Computed values

formula, symmetry, case, theory, result
Pd6CoAl2 intermetallic, Fmmm, -2% biaxial strain in the (001) plane, PBEsol, longest Al–neighbour distance in the first coordination sphere 2.992 angstrom; out-of-plane strain normal to (001) 2.520 %
Al2In2Li4Se3S5, P1, +0.5% biaxial strain in the (100) plane, PBEsol, longest Al–neighbour distance in the first coordination sphere 2.401 angstrom; out-of-plane strain normal to (100) -0.319 %
lanthanum yttrium aluminum oxide (La4Y3AlO12), P-1, -1.2% biaxial strain in the (100) plane, r2SCAN, longest Al–neighbour distance in the first coordination sphere 2.002 angstrom; out-of-plane strain normal to (100) 1.130 %
ruthenium nickel aluminum silicide (Ru2Ni3Al3Si2), Amm2, +1% biaxial strain in the (001) plane, r2SCAN, longest Al–neighbour distance in the first coordination sphere 2.952 angstrom; out-of-plane strain normal to (001) -0.755 %
Co2Ni3Cu2Al7, Amm2, -1% biaxial strain in the (010) plane, r2SCAN, longest Al–neighbour distance in the first coordination sphere 2.947 angstrom; out-of-plane strain normal to (010) 0.556 %
Al4Se4TeS, Pmm2, -1.5% biaxial strain in the (100) plane, r2SCAN, longest Al–neighbour distance in the first coordination sphere 2.554 angstrom; out-of-plane strain normal to (100) 0.535 %
HfZr2CoNi2Al3, Amm2, -1% biaxial strain in the (001) plane, r2SCAN, longest Al–neighbour distance in the first coordination sphere 3.000 angstrom; out-of-plane strain normal to (001) 1.004 %
Al4CO4, Cmc2_1, -, HSE06, longest Al–neighbour distance in the first coordination sphere 1.954 angstrom
gallium aluminum phosphide (Ga2Al3P5), Cm, -0.75% uniaxial strain along [100], r2SCAN, longest Al–neighbour distance in the first coordination sphere 2.367 angstrom; mean lateral strain ε_lat 0.156 %
Ga2Al3O8, C2/m, -1% uniaxial strain along [100], r2SCAN, longest Al–neighbour distance in the first coordination sphere 1.955 angstrom; mean lateral strain ε_lat 0.317 %
CoNi3Al4 intermetallic, Pmmm, -1% biaxial strain in the (100) plane, r2SCAN, longest Al–neighbour distance in the first coordination sphere 2.483 angstrom; out-of-plane strain normal to (100) 1.435 %
MnAl2Ge, Cmcm, +3% biaxial strain in the (010) plane, PBEsol, longest Al–neighbour distance in the first coordination sphere 2.819 angstrom; out-of-plane strain normal to (010) -5.706 %